Calculated properties

monoclinic BiMg4Li2SbTe2 in #8; r²SCAN+rVV10; energy of formation: -0.75 eV/atom
Mg3Au2Al5 in C2/c; PBEsol; net moment: 0.00 μB/atom
orthorhombic Zn5Ir2Mg in #38; the RPA on the bulk modulus (on r²SCAN's orbitals); bulk modulus by the RPA: 140 GPa
VN2O7 in P-1; r²SCAN+U+rVV10; energy of formation: -0.93 eV/atom
rhombohedral Si2Se3 in #148; r²SCAN+rVV10; net moment: 0.00 μB/atom
ZnTaN2 in Pmmn; r2SCAN; energy of formation: -0.67 eV/atom
ScPd4Ga3 in R3, (11-23) surface; r2SCAN; surface energy: 1.32 J/m2
(001)-oriented monoclinic BiPt2KFr3Sb3 surface in #6; r²SCAN+rVV10; surface energy: 0.25 J/m2
orthorhombic Zr2HfN4 in #62; r2SCAN; volume: 12.4 Å³/atom
hexagonal GaZn2MgN3 in #186; r2SCAN; bulk modulus: 151 GPa
rhombohedral RuTi3S6 in #148; r²SCAN+rVV10; theoretical band gap: 0.00 eV
orthorhombic InLa3O6 in #36; HSE06; theoretical least direct gap: 4.41 eV; theoretical band gap with spin-orbit coupling: 4.25 eV
(100)-oriented tetragonal BiInAu4Cs4 surface in #82; r2SCAN; ionization energy: 1.72 eV
cubic Fe2Mn3SiC in #227, j: 0.68, double counting: fixed, bands: r2scan, kelvin: 600; r²SCAN+DMFT at 600 K with J = 0.68 eV and a fixed double counting, paramagnetic; paramagnet's gap by DMFT: 0.0 eV; paramagnet's largest lasting local moment along one axis by DMFT: 1.61 μB
Cr2MnGe in Cmcm; r2SCAN; energy of formation: -0.04 eV/atom
orthorhombic Mo2YLaN6 in #61; r2SCAN; theoretical band gap: 2.35 eV
rhombohedral HfNiO3 in #148; r²SCAN+U; density: 8.37 g/cm³
tetragonal YTe2 in #129; r²SCAN+rVV10; net moment: 0.00 μB/atom
trigonal Ni2Li6KN3 in #164; r2SCAN; net moment: 0.00 μB/atom
orthorhombic In3Mg in #64; r2SCAN; net moment: 0.00 μB/atom
cubic AlRuMnZr3O in #216, double counting: fixed, bands: pbesol, kelvin: 600; PBEsol+DMFT at 600 K with a fixed double counting; magnetic ions' share of the states at the poorer edge of the gap by DMFT, taken as 0 if there is no gap or a wide band sets it: 0.00 %
tetragonal Mn11Si9N20 in #82; r2SCAN; shear modulus: 90 GPa; Young's modulus: 234 GPa
orthorhombic RuZrP2 in #31; r²SCAN+rVV10; net moment: 0.00 μB/atom
trigonal SiBr in #164; r2SCAN; shear modulus: 13 GPa; Young's modulus: 32 GPa